{"compound": "amorphous HfO2 and amorphous SiO2 between TiN(001) electrodes with 1.7 more O per nm²", "system": "Hf atom (bonded to 5 O at 2.02 to 2.19 Å, 1 F at 2.14 Å and 1 N at 2.19 Å; bonded to the added F; 2.2 Å into the amorphous HfO2 from the electrode's outer plane) at interstitial F (1.8 Å into the amorphous HfO2 from the electrode's outer plane) in a stack", "method": "r²SCAN ΔSCF", "remark": "atoms' shifts narrowly missed their lab check; one small model of the interface; includes a wider rearrangement of the stack; a final state screened by an electron from the metal, up to 1 eV under the poorly screened one; the oxide's binding energies are probably too high", "Fermi-referenced Hf 4f binding energy of the solid minus the vacuum-referenced value for HfF₄ gas [eV]": -8.66}
{"compound": "m-HfO₂(001) with TiN(111) top and bottom electrodes", "system": "Hf atom (bonded to 5 O at 2.02 to 2.40 Å; 2.6 Å into the monoclinic HfO2(001) from the electrode's outer plane) in a stack", "method": "LAK ΔSCF on r²SCAN geometries", "remark": "atoms' shifts narrowly missed their lab check; one small model of the interface; a final state screened by an electron from the metal, up to 1 eV under the poorly screened one; the oxide's binding energies are probably too high", "Fermi-referenced Hf 4f binding energy of the solid minus the vacuum-referenced value for HfF₄ gas [eV]": -9.11}